Calculated properties

| compound | space group | case | method | vacuum work function [eV] |
|---|---|---|---|---|
| La6Bi2Sb3Se | C2/m | (001) surface, ending in Sb over La and Se | r2SCAN+rVV10 | 4.31 |
| L12 MgAg₃ | - | (100) face, outermost layer 2 Ag, subsurface MgAg | r2SCAN | 4.14 |
| Cu₂BeSnSe₄ | I4̄ | (110) face, outermost layer Se, subsurface CuSn | r2SCAN | 5.24 |
| LaNi₂Al₃ | Cmcm | (110) face, outermost layer La, subsurface 2 Ni | r2SCAN | 2.28 |
| ε-Fe₂N | - | (112̄1) face, outermost layer 3 Fe, subsurface 2 N | r2SCAN | 4.44 |
| Fe₁₄CoAl | Cmmm | (110) face, outermost layer 4 Fe, subsurface Fe₃Co | r2SCAN | 3.99 |
| Li9Al4Sn5 | P-3m1 | (10-11) surface, ending in half a plane of Sn over Li | r2SCAN | 3.88 |
| B2 ScAl | - | (100) face, outermost layer Al, subsurface Sc | r2SCAN | 3.85 |
| HfPdSb | Pnma | (001) face, outermost layer Pd, subsurface Sb | r2SCAN | 4.32 |
| NdAu₃Al₇ | R3̄c | (0001) face, outermost layer Au₃Al, subsurface 3 Al | r2SCAN | 4.60 |
| Hf₂VFe₃ | R3̄m | (011̄2) face, outermost layer VFe, subsurface Hf | r2SCAN | 3.98 |
| LaNiRuB₂ | I4̄m2 | (103) face, outermost layer Ni, subsurface LaB₂ | r2SCAN | 3.52 |
| Sr₂Rh₅B₄ | Fmmm | (001) face, outermost layer half a plane of Rh, subsurface Sr | r2SCAN | 3.15 |
| CoCu3Al4 | P4/mmm | (001) surface, ending in Cu over Al, Cu, Al and Co | r2SCAN | 4.08 |
| UPdSn | P63/mmc | (11-20) surface, ending in UPdSn over UPdSn | r2SCAN | 3.89 |
| Mn₂VGe | Fm3̄m | (111) face, outermost layer Mn, subsurface Ge | r2SCAN | 3.27 |
| Nd₃Au₃Bi₄ | I4̄3d | (100) face, outermost layer half a plane of Nd₂Au₂, subsurface 2 Bi | r2SCAN+rVV10 | 4.09 |
| EuMo6S8 | P-1 | (1-10) surface, ending in half a plane of S over S | r2SCAN | 5.23 |
| Ca2In9Ga | P4/mmm | (001) surface, ending in 2 In over InGa | r2SCAN | 3.99 |
| Co₇Al₁₂ | P1̄ | (001) face, outermost layer Al, subsurface 2 Al | r2SCAN | 4.00 |
| LiCaSi2 | Pnma | (100) surface, ending in Ca over Si | r2SCAN | 3.56 |
| ThSiTe | I4/mmm | (116) face, outermost layer Te, subsurface Th | r2SCAN+rVV10 | 3.92 |
| Sr₄AgZn₃ | Pmm2 | (100) face, outermost layer Sr₂Zn₂, subsurface Sr₂AgZn | r2SCAN | 2.86 |
| Ti₄MoC₄ | I4/m | (110) face, outermost layer TiC, subsurface C | r2SCAN | 3.93 |
| UPdGe | Pnma | (100) face, outermost layer U, subsurface PdGe | r2SCAN | 2.63 |
| Bi₂Se | P3̄m1 | (0001) face, outermost layer Bi, subsurface Bi and Bi | r2SCAN+rVV10 | 4.11 |
| Ba3O | Cmme | (001) surface, ending in Ba over 2 Ba | r2SCAN+rVV10 | 2.49 |
| YAuIn | P-62m | (10-10) surface, ending in YAuIn over In | r2SCAN | 3.98 |
| vasilite (Pd₁₆S₇) | - | (110) face, outermost layer Pd, subsurface 2 Pd | r2SCAN | 4.70 |
| B2 YIr | - | (100) face, outermost layer half a plane of Ir, subsurface Y | r2SCAN | 3.83 |
| SrPtAuAl₅ | Imm2 | (100) face, outermost layer SrPtAuAl₅, subsurface SrPtAuAl₅ | r2SCAN | 4.14 |
| ThCr2Si2-type BaNi₂As₂ | - | (001) face, outermost layer half a plane of Ba, subsurface As | r2SCAN | 1.18 |